Calculated properties

Within DFT-PBEsol, a neutral copper-site vacancy (V$_{\mathrm{Cu}}$) in fluorite-type Al$_{2}$Cu (24-site supercell, μ_Al at the Al-rich limit) is found to have an E$_{form}$ of 1.14 eV. Within PET-OMat-S (machine-learned potential), a neutral interstitial boron atom (B$_{\mathrm{i}}$) in IrCu intermetallic (R$\bar{3}$m) (32-site supercell, μ_Cu at the Cu-rich limit) is found to have an E$_{form}$ of 0.29 eV. Within DFT-PBE, a neutral titanium-site vacancy (V$_{\mathrm{Ti}}$) in TiN (titanium nitride) (32-site supercell, μ_N at the N-rich limit) is found to have an E$_{form}$ of -0.07 eV. A neutral P vacancy in SrCd2PSb (P3m1) (30-atom cell, from the pure elements) was studied in PET-OMat-S (machine-learned potential), where its E$_{form}$ equals 1.67 eV. Within DFT-r2SCAN, a neutral S vacancy (site 4 of 4) in NbMo3S8 (Pmm2) (24-atom cell, from the pure elements) (remark: doubtful: it includes the strain energy of another functional's geometry) is found to have an E$_{form}$ of 3.20 eV. A neutral Se vacancy (site 1 of 5) in TeSe5 (P1) (30-atom cell, Se-rich) was studied in PBE+D3(BJ) (remark: doubtful: it includes the strain energy of another functional's geometry), where its E$_{form}$ equals 0.98 eV. Within PW91, a neutral platinum-site vacancy (V$_{\mathrm{Pt}}$) in PtPdSi (platinum palladium silicide) (F$\bar{4}$3m) (24-atom host supercell, chemical potentials taken from the elemental phases) (remark: doubtful: it includes the strain energy of another functional's geometry) is found to have an E$_{form}$ of 1.95 eV. Within DFT-PBE, a neutral germanium-site vacancy (V$_{\mathrm{Ge}}$) in Si$_{4}$C$_{3}$Ge (Amm2) (32-atom host supercell, chemical potentials taken from the elemental phases) is found to have an E$_{form}$ of -0.82 eV. A neutral aluminum-site vacancy (V$_{\mathrm{Al}}$) (site 2 of 2) in Al$_{4}$C$_{3}$ (aluminum carbide) (C2/m) (+1.2% biaxial (11$\bar{2}$0) strain, 28-atom supercell, Al-rich conditions) was studied in DFT-PBE, where its E$_{form}$ equals 4.47 eV. Within PBE+D3(BJ), a neutral selenium-site vacancy (V$_{\mathrm{Se}}$) (site 2 of 4) in ordered InSe$_{0.5}$S$_{0.5}$ (P1) (32-atom host supercell, chemical potentials taken from the elemental phases) is found to have an E$_{form}$ of 2.15 eV. Neutral antisite sulfur on the tungsten sublattice (S$_{\mathrm{W}}$) (site 2 of 2) in ordered W$_{0.5}$Mo$_{0.5}$S$_{0.25}$Se$_{1.75}$ (P3m1) (36-atom host supercell, chemical potentials taken from the elemental phases) was studied in DFT (LDA) (remark: doubtful: it includes the strain energy of another functional's geometry), where its E$_{form}$ equals 4.09 eV. Within DFT-PBE, a neutral interstitial carbon atom (C$_{\mathrm{i}}$) in A15 Zr$_{3}$Au (Pm$\bar{3}$n) (32-site supercell, μ_Zr at the Zr-rich limit) is found to have an E$_{form}$ of 1.20 eV.